Computed values

Formula, Case, Functional, Remark, Result
reaction cyclo[C(CH3)CH2CH2CHCH]* → MeCpH* + H* on Ru(0001), MeCpH: 1-methylcyclopentadiene, RPBE//rev-vdW-DF2, -, "intrinsic activation energy of the surface step, from the adsorbed reactant 0.40 eV"
acid-base equilibrium [AsO2(HO2)2]⁻ + H2O ⇌ H⁺ + [AsO2(HO2)2(OH)]²⁻ in water, "ligand, in any protonation state: peroxide", PBE0-D3(BJ)/SMD//B3LYP-D4 with no outer waters and a literature proton hydration energy, the same calculation in ωB97M-V/SMD missed its lab check; the method's mean absolute error on like measurements is 4.1 log units, "dissociation constant (pKa, 25 °C) 14.1"
hcp Ru(0001) / 1 atomic plane of bcc Ta(110) / hcp Ru(0001) junction, "bottom/middle/top, surface cell ratio 11:9:11, ε_max = 0.1%, in-plane rotation of close-packed rows between adjacent crystals 5° (lower interface), 5° (upper interface)", LAK + Landauer transport, the same calculation in r2SCAN missed its lab check on sharp joins of pure metals; an idealized interface, area-specific resistance 0.767 fΩ m²; average reflection probability R 56.5 %; area-normalized Landauer conductance 0.7369 ×10¹⁵ S/m²
the reaction CH3C(CH)O* → CH3C(C)O* + H* on Rh(111), -, RPBE//rev-vdW-DF2, -, "intrinsic activation energy of the surface step, from the adsorbed reactant 0.73 eV"